First-principles data

GGA-PBEsol gives the (010) surface of orthorhombic titanium monosilicide in #65 (4.1 Å film) a WF of 3.69 eV.
AM05 gives a neutral P-site vacancy in monoclinic KSbP₂S₇ in #5 (33-atom cell) a M_tot per cell of 1 μ_B and a maximum site-projected spin moment of 0.293 μ_B.
HSE06@PBE predicts that the (11-20) surface of Cd2ZnTe3 in P3m1 (9.1 Å film) has an ionization potential (IP) of 5.76 eV.
rVV10 predicts that a 2D sheet of monoclinic BiSb₅Se₃Te₆ in #8 (1 layer) has a formation energy from the elements of -0.12 eV/atom.
PET-OMat-S (machine-learned potential) gives an Al dopant on an In site (site 2 of 3) in triclinic Ga₄In₃P₇ in #1 (1 in 6) a substitutional energy of -0.84 eV.
GGA-PBE gives the (001) surface of monoclinic trinickel tetraselenide (15.8 Å film) (remark: doubtful: it includes the strain energy of another functional's geometry) a surface energy of 0.81 J/m2.
GGA-PBEsol gives a neutral Ta-site vacancy in rhombohedral NbTaLi₂O₆ in #146 (40-atom cell) a M_tot per cell of 5 μ_B and a maximum site-projected spin moment of 0.820 μ_B.
revPBE predicts that the (100) surface of monoclinic zirconium titanate in #12 (15.2 Å film) (remark: doubtful: it includes the strain energy of another functional's geometry) has a surface energy of 0.93 J/m2.
PBE+D2 predicts that orthorhombic NbLi₃Te₂S₂ in #35 has a formation energy from the elements of -0.95 eV/atom.
HSE06 predicts that a 2D sheet of MoTiTe₂Se₂ has a theoretical bandgap of 0.39 eV.
r²SCAN predicts that a B dopant on a Si site in orthorhombic ZnMgSiO₄ in #74 (1 in 8) has a substitutional energy of 3.95 eV.
vdW-DF-cx gives a neutral P vacancy in cristobalite-type BPO4 in I-4 (30-atom cell) a theoretical widest DOS gap near the Fermi level E_F of 6.290 eV and a theoretical E_LUMO − E_HOMO of 0.121 eV.
HSE06@PBE gives a 2D sheet of rhombohedral In₂SeS in #160 (1 layer) (remark: doubtful) an ionization potential (IP) of 6.57 eV.
HSE06@PBE predicts that a neutral Sb-on-Al antisite in tetragonal AlInSb₂ in #115 (32-atom cell) has a theoretical widest DOS gap near the Fermi level E_F of 0.426 eV and a theoretical E_LUMO − E_HOMO of 0.426 eV.
LDA gives trigonal CoSO in #156 a N(E) within ~0.2 eV of E_F of 0.960 states/eV per atom, a mean magnitude of the group velocity on the Fermi surface of 1.888 10⁵ m/s, a spin polarisation of the electronic states near the Fermi level of -30.13 % and a maximum site-projected spin moment of 0.291 μ_B.
WC gives the (111) surface of bcc elemental chromium (4.9 Å film) a theoretical bandgap of 0.00 eV. Measurements on bulk Cr (bcc, Im-3m) find a band gap of 0 eV (a metal, no gap).
GGA-PBE predicts that an In dopant on a Si site in hexagonal Ge₃Si₃N₈ in #174 (1 in 6) (remark: doubtful) has a M_tot per cell of 0.408 μ_B and a maximum site-projected spin moment of 0.098 μ_B.
PET-OMAD-S+D3(BJ) (machine-learned potential) gives a 2D sheet of trigonal cuprous iodide in #156 (4 layers) a cleavage energy of 0.56 J/m2.
LDA gives a neutral N vacancy (site 3 of 3) in Sc3AlN4 in Pmmm (under +0.75% of biaxial strain in the (100) plane ({110} on the underlying cubic axes), 32-atom cell, from the pure elements) (remark: doubtful: it includes the strain energy of another functional's geometry) a defect formation enthalpy ΔH_f of 4.37 eV.
GGA-PBEsol predicts that the (100) surface of monoclinic MoFeSi₂ in #4 (14.0 Å film) has a magnetic moment per atom of 0.20 μB per atom.
WC predicts that the (001) surface of Ni3In2Sb2 in C2/m (10.3 Å film) (remark: doubtful: it includes the strain energy of another functional's geometry) has a surface energy of 1.20 J/m2.
r²SCAN predicts that the (100) surface of InAlP2 in P-4m2 (6.0 Å film) has an ionization potential (IP) of 5.54 eV.
GGA-PBE gives the (10-10) surface of Re2C in P63/mmc (9.9 Å film) a N(E) within ~0.2 eV of E_F of 0.497 states/eV per atom.
r²SCAN+D3(BJ) gives a sheet of MoSTe in P63mc (2 layers) a cleavage energy of 0.66 J/m2.
GGA-PBEsol gives monoclinic ZrHf₃N₄ in #12 (remark: without LO-TO splitting) a maximum zone-center phonon frequency (no LO-TO splitting) of 535 cm-1.
GGA-PBEsol gives the (010) surface of orthorhombic NbTiHfN₃ in #44 (6.5 Å film) a surface energy of 1.60 J/m2.
GGA-PBEsol predicts that the (110) surface of zinc blende cadmium(II) selenide (10.8 Å film) has a theoretical minimum direct band gap of 1.209 eV. Measurements on bulk CdSe (zincblende, F-43m) find a band gap of 1.7 eV (300 K).
WC gives the (112̄0) surface of rhombohedral AlGaSbAs in #160 (8.3 Å film) (remark: doubtful: it includes the strain energy of another functional's geometry) a surface energy of 0.61 J/m2.
r²SCAN predicts that Ta2Mo in Fmmm has a lattice constant a of 3.224 angstrom, a lattice constant b of 4.743 angstrom, a cell parameter along the c axis of 13.51 angstrom, a ρ_calc of 14.72 g/cm^3, a mean nearest-neighbour (NN) spacing of 2.718 angstrom and an average distance from Ta to its 8 nearest neighbors of 2.831 angstrom.
MACE-MPA-0 (machine-learned potential) gives MnCoAlSi in F-43m (remark: without LO-TO splitting) a maximum zone-center phonon frequency (no LO-TO splitting) of 331 cm-1.
GGA-PBEsol predicts that the (112̄0) surface of trigonal Si₂CGe in #156 (7.0 Å film) has a N(E) within ~0.2 eV of E_F of 0.259 states/eV per atom.
LAK predicts that the (0001) surface of trigonal Te in P3221 (9.9 Å film) has a WF of 4.64 eV. Experimentally, Te (hexagonal, P3121) has a work function of 4.95 eV.